DFT results

| Crystal | Space group | System | expt. | Method | Calculated minimum vertical band gap [eV] |
|---|---|---|---|---|---|
| Ca2CO4 | Pnma, No. 62 | - | - | GW (G0W0 from r2SCAN) | 6.291 |
| lithium oxide | P42/mnm, No. 136 | initial space group P42/mnm | - | DFT (LDA) | 3.415 |
| CsKAg2O4 | C2, No. 5 | (001) plane strained biaxially by -1% | - | r2SCAN+D3(BJ) | 1.766 |
| CaCd2Zn2S5 | R3m | - | - | optB88-vdW | 1.273 |
| InGaZnO4 | R3m | -0.75% uniaxial strain along [1-100] | unstrained InGaZnO4 (R-3m): band gap 3.5 eV (single crystal) | DFT (LDA) | 1.342 |
| Pb3CdSe4 | C2/m, No. 12 | (010) plane strained biaxially by -2.25% | - | HSE12 | 1.453 |
| InScO3 | P63/mmc, No. 194 | - | - | WC | 2.175 |
| Zn3TeS2 | I212121 | +2% biaxial strain in the (001) plane | - | DFT-HSE06 | 1.879 |
| beta-copper(I) iodide | P-3m1, No. 164 | - | CuI (F-43m): band gap 3.0 eV | DFT (LDA) | 1.423 |
| K2Tl3InCl6 | C2, No. 5 | - | - | optB88-vdW | 2.785 |
| PNO | Cc, No. 9 | (001) plane strained biaxially by +3% | - | DFT-HSE06 | 7.053 |
| HgZn4SeTe4 | Cm | - | - | DFT-HSE06 | 1.332 |